Computed values

| Formula | System | Functional | Remark | Result |
|---|---|---|---|---|
| HCHO(ads) → HCO(ads) + H(ads) on Rh(111) at a CO precoverage of 9.9 nm⁻² | 1.01 nm² cell | harmonic transition-state theory on rev-vdW-DF2 | this method missed its lab check on clean surfaces' barriers; the barrier may be too high, as the path starts above the reactants' lowest state | log10 of the forward rate constant in s⁻¹ at 200 °C 7.7; log10 of the forward rate constant in s⁻¹ at 300 °C 8.5; log10 of the forward rate constant in s⁻¹ at 400 °C 9.0; log10 of the reverse reaction rate per site in s⁻¹ at unit coverages and 300 °C 6.1 |
| cyclo[CH(SiI)CHCHCHCH]* → (Cp)* + SiI* over ZrSi₂(021) with Si termination, indexed with c < a < b | - | harmonic transition-state theory on RPBE//rev-vdW-DF2 | - | log10 of the forward rate constant in s⁻¹ at 200 °C 11.5; log10 of the forward rate constant in s⁻¹ at 300 °C 12.0; log10 of the forward rate constant in s⁻¹ at 400 °C 12.3; log10 of the reverse reaction rate per site in s⁻¹ at unit coverages and 300 °C 4.7 |
| the reaction MoHCp2* → MoH(Cp)* + (Cp)* on Mo/Si-terminated tetragonal MoSi2(110) | - | harmonic transition-state theory on rev-vdW-DF2 | this method missed its lab check on barriers | log10 of the forward rate constant in s⁻¹ at 200 °C 7.9; log10 of the forward rate constant in s⁻¹ at 300 °C 8.8; log10 of the forward rate constant in s⁻¹ at 400 °C 9.5; log10 of the reverse reaction rate per site in s⁻¹ at unit coverages and 300 °C 3.6 |
| the reaction WO2Cl2* → WO2Cl* + Cl* on Si-terminated tetragonal WSi2(112) precovered with 12.1 O per nm² | 1.24 nm² cell | harmonic transition-state theory on optB88-vdW//rev-vdW-DF2 | the same calculation in rev-vdW-DF2 missed its lab check on clean surfaces' barriers; the surface itself rearranges; the layer rearranges into a higher form than its reference, and a lower one may exist; an adsorbed state may be short-lived; it may split as it lands; the saddle has no imaginary mode on a rigid slab; may include a further rebuilding of the surface; may be too fast, as any rise to the separated fragments isn't counted | log10 of the forward rate constant in s⁻¹ at 200 °C 0.4; log10 of the forward rate constant in s⁻¹ at 300 °C 2.4; log10 of the forward rate constant in s⁻¹ at 400 °C 3.9 |
| cyclo[C(CH)CCCHCH(O)]* + * → cyclo[C(CH)CCCCH(O)]* + H* over Ir(100) | - | harmonic transition-state theory on r²SCAN+rVV10//rev-vdW-DF2 | the same calculation in rev-vdW-DF2 missed its lab check on barriers | log10 of the forward rate constant in s⁻¹ at 200 °C 4.6; log10 of the forward rate constant in s⁻¹ at 300 °C 6.1; log10 of the forward rate constant in s⁻¹ at 400 °C 7.2; log10 of the reverse reaction rate per site in s⁻¹ at unit coverages and 300 °C 7.6 |
| reaction Cu(hfac)* + H* → Cu* + Hhfac* on Al/Cu-terminated η2-CuAl(001) (axes b < c < a) | Hhfac: hexafluoroacetylacetone (enol), hfac: hexafluoroacetylacetonate | harmonic transition-state theory on optB88-vdW//rev-vdW-DF2 | the same calculation in rev-vdW-DF2 missed its lab check on barriers; the saddle is only one stage's, and another may be higher; DFT didn't follow the whole path | lg(kf/s⁻¹) at 200 °C, site-normalised, unit coverages -4.0; lg(kf/s⁻¹) at 300 °C, site-normalised, unit coverages -1.0; lg(kf/s⁻¹) at 400 °C, site-normalised, unit coverages 1.1; log10 of the reverse reaction rate per site in s⁻¹ at unit coverages and 300 °C 4.9 |
| CH₃OH* dissociation into CH₃O* + H* on the Mo(110) surface at an acac coverage of 2.3 nm⁻² | 1.75 nm² cell, acac: acetylacetonate | harmonic transition-state theory on optB88-vdW//rev-vdW-DF2 | the same calculation in rev-vdW-DF2 missed its lab check on clean surfaces' barriers; the layer has a lower arrangement that the search missed; the barrier may be too high, as the path starts above the reactants' lowest state | log10 of the forward rate constant in s⁻¹ at 200 °C 8.3; log10 of the forward rate constant in s⁻¹ at 300 °C 9.2; log10 of the forward rate constant in s⁻¹ at 400 °C 9.8; log10 of the reverse reaction rate per site in s⁻¹ at unit coverages and 300 °C -1.8 |
| the reaction HI* → H* + I* on Ni/Si-terminated NiSi(111) precovered with 6.0 I per nm² | 1.16 nm² cell | harmonic transition-state theory on rev-vdW-DF2 | this method missed its lab check on clean surfaces' barriers; an adsorbed state may be short-lived | log10 of the forward rate constant in s⁻¹ at 200 °C 5.1; log10 of the forward rate constant in s⁻¹ at 300 °C 6.4; log10 of the forward rate constant in s⁻¹ at 400 °C 7.3 |